Calculated properties

- ZnO (wurtzite), Ga content 12.5% of cation sites, compensating cation vacancies 6.25% of cation sites, cell and ions relaxed to zero stress, single Zn₃₉Ga₆O₄₈ SQS cell: r2SCAN+rVV10 (remark: not checked against measurements) piezoelectrically stiffened longitudinal sound velocity along the c axis 5.96 km/s
- wurtzite GaN with Ca on 12.5% of the cation sites and Ge on 12.5% of the cation sites, stress-free, one quasi-random Ga36Ca6Ge6N48 cell: DFT-HSE06 (remark: not checked against measurements) piezoelectrically stiffened longitudinal sound velocity along the c axis 7.56 km/s
- Zn-Hf co-doped wurtzite GaN with 8.33% Zn and 8.33% Hf on the cation sites, (0001) film, in-plane biaxial strain +2%, a single quasi-random Ga₄₀Zn₄Hf₄N₄₈ configuration: DFT (LDA) (remark: not checked against measurements) piezoelectrically stiffened longitudinal sound velocity along the c axis 7.01 km/s
- wurtzite ZnO with Cd on 8.33% of the cation sites, (0001) film at +1% biaxial strain, one quasi-random Zn44Cd4O48 cell: DFT (LDA) (remark: not checked against measurements) piezoelectrically stiffened longitudinal sound velocity along the c axis 6.14 km/s
- wurtzite-structure ZnS with 8.33% of its cation sites occupied by Ca, cell and ions relaxed to zero stress, single Zn₄₄Ca₄S₄₈ SQS cell: DFT-PBEsol (remark: not checked against measurements) piezoelectrically stiffened longitudinal sound velocity along the c axis 5.36 km/s
- wurtzite ZnO with 4.17% Li on the cation sublattice compensated by V_O on 2.08% of O sites, cell and ions relaxed to zero stress, single Zn₄₆Li₂O₄₇ SQS cell: r2SCAN+rVV10 (remark: not checked against measurements) piezoelectrically stiffened longitudinal sound velocity along the c axis 6.30 km/s